Simulation summary

When an ordered monolayer of the amine C18H39N (R-NH2 → RNH2*, R = octadecyl) on bare ZrN(100) (3.82 molecules per nm², 2 per cell) is calculated with BEEF-vdW on rev-vdW-DF2 geometries (remark: this kind of calculation missed its lab check; such changes were mostly too negative; its size may be too small, as electrons can leak through the layer), the work function change upon coating is -0.79 eV.
We ran r²SCAN on an O atom (bonded to 1 In, 1 Ga and 1 Zn; 2.67 Å from the defect) at an O vacancy with one H 3.5 Å away (charge -1; as H on metal; the missing O was bonded to 1 In and 2 Ga; the metals nearest to the vacant site are In at 1.5 Å, Ga at 1.7 Å, In at 2.6 Å, Ga at 2.9 Å and Ga at 3.2 Å) in amorphous mixed oxide of indium, gallium and zinc in the atomic proportions 1:2:1 (remark: such values missed their lab check; a learned potential made the glass; metals trap two of the electrons, and in HSE06 such forms are almost never as stable as charge +1) and found that its C_Q (e²qQ/h) of ¹⁷O is 5.54 MHz and its electric field gradient asymmetry parameter is 0.57.
When NO adsorption on NH₂- and H-covered Si(100)-2×1, one NH₂ and one H per dimer, all NH₂ on the same side of the row (coverage 0.85 per nm², reacted: its N on 2 Si, inserted into a surface bond, and in the surface 1 Si-Si bond opened) is calculated with rev-vdW-DF2//r2SCAN+rVV10 (remark: not checked against measurements; other products may be lower), the reactive chemisorption energy, gas-phase reference (negative = exothermic) is -1.78 eV.
We ran r²SCAN on a Ga atom (bonded to 4 O; 3.59 Å from the defect) at interstitial H (charge -1; as H on metal; nearest metals Ga at 1.6 Å, In at 2.5 Å, Ga at 2.7 Å, Ga at 2.8 Å and In at 3.5 Å) in amorphous indium-gallium oxide (1:2 In:Ga) (remark: not checked against measurements; a learned potential made the glass; usually not the lowest form at this charge; includes a lasting rearrangement of the glass; without the cell's charged background, about 0.2 eV higher per unit of positive charge; with the core hole its sign may differ) and found that its Ga 1s BE shift (initial state only) vs. mean Ga BE of the defect-free film is -0.35 eV and its Ga 1s binding energy shift without final-state effects, relative to the same atom in the absence of the defect is -0.04 eV.
We ran r²SCAN on an In atom (bonded to 5 O; 3.24 Å from the defect) at interstitial H (charge -1; as H on metal; nearest metals Zn at 1.7 Å, In at 1.9 Å, In at 3.1 Å, Zn at 3.2 Å and In at 3.2 Å) in amorphous mixed oxide of indium, gallium and zinc in the atomic proportions 4:1:1 (remark: such values missed their lab check, which had only other elements; a learned potential made the glass; usually not the lowest form at this charge; the sign means little, as η is near 1) and found that its C_Q(¹¹⁵In) is 155 MHz and its electric field gradient asymmetry parameter is 0.91.
When Mo-doped MgZnO₂ (Pmc2₁) with 3.12% of the Zn sites replaced by Mo (6.6×10²⁰ cm⁻³) (ordered alloy, periodic array of neutral dopants, at the undoped r2SCAN lattice, site symmetry 1, no spin-orbit coupling) is calculated with TASK on r2SCAN geometries (remark: not checked against measurements; another form is close in energy, and other methods may prefer it; its carriers are neither clearly free nor bound), the majority-spin VB edge shift (doped − undoped), lowest split level is -0.086 eV, the spectral weight of the lowest majority-spin VBM-derived level is 37 %, the doping-induced energy shift of the second-lowest VBM sublevel, majority spin is 0.019 eV and the majority-spin spectral weight of the second-lowest level of the split valence band edge is 54 %.
We ran rev-vdW-DF2 on CuI adsorbed on the Al-terminated θ-CuAl₂(001) surface at an Al precoverage of 15.7 per nm² (periodic surface cell of 1.46 square nanometres) (remark: this method missed its lab check on clean surfaces; the surface itself rearranges; it may split as it lands) and found that its adsorption energy (negative values indicate binding) is -3.44 eV and its shift in adsorption energy vs. the clean surface (positive if weaker) is -0.25 eV.
When the short-circuited Ru/wz-Al₀.₈₆B₀.₁₄N/Ru heterostructure with all layers (0001)-oriented (single-domain film 8 cation planes thick, less abundant cation ordered in zigzag chains, hexagonal close-packed ruthenium strained to match the film) is calculated with PBEsol with a finer k-mesh on r2SCAN+rVV10 geometries (remark: the same calculation in r2SCAN+rVV10 missed its lab check; an interface reacted; includes any change in the interface's bonding), the change in electron Schottky barrier height on polarization reversal (P away from minus toward the electrode) is -0.63 eV.
We ran harmonic transition-state theory on optB88-vdW//rev-vdW-DF2 on the reaction WCl5* → WCl4* + Cl* on Si-terminated tetragonal WSi2(112) precovered with 4.8 CH3 per nm² (1.24 nm² cell) (remark: the same calculation in rev-vdW-DF2 missed its lab check on clean surfaces' barriers; an adsorbed state may be short-lived; the surface itself rearranges; the layer rearranges into a higher form than its reference, and a lower one may exist; getting through the layer probably has a higher barrier; may be too fast, as any rise to the separated fragments isn't counted) and found that its base-10 logarithm of the forward reaction rate constant in s⁻¹ at 200 °C is 4.0, its base-10 logarithm of the forward reaction rate constant in s⁻¹ at 300 °C is 5.4 and its base-10 logarithm of the forward reaction rate constant in s⁻¹ at 400 °C is 6.3.
When the reaction Ti(N(CH3)2)2Cl2* + SiI3* → Ti(N(CH3)2)2Cl* + SiClI3* on Si/Ti-terminated Ti5Si3(0001) is calculated with RPBE//rev-vdW-DF2 (remark: this method puts whole depositions too far uphill; the program warned about an electronic state; an adsorbed state has a lower form, perhaps behind a barrier; a pose with a barely broken bond is lower), the ΔE_rxn (species adsorbed separately) is 1.75 eV.
We ran GGA-PBEsol on the band of the rock of CH3 bonded to Si (the highest in wavenumber of 3 such; 3 modes per cell) at the reacting site before the step O-SiMe3* + Sn(NMe2)4 → O-Sn(NMe2)3* + SiMe3(NMe2) (earlier: SiMe3(NMe2) binds at O-H and loses NMe2 as HNMe2) on α-cristobalite SiO2(101) with 4.9 single silanols per nm² (1.6 nm² cell) (remark: not checked against measurements) and found that its IR band intensity per simulation cell (electric field along the surface normal) is 37 km/mol.
We ran HSE on near-interface Zn_Al in an a-Al₂O₃/a-InGaZn₄O₇ stack (z = 1.9 Å into a-Al₂O₃ (z = 0 at interface 2), bonding neighbors: 5 O) (remark: one site in one model; this method missed its lab check) and found that its isotropic HFCC (17O) of the atom with the largest spin population, charge state 0 is -38.0 MHz.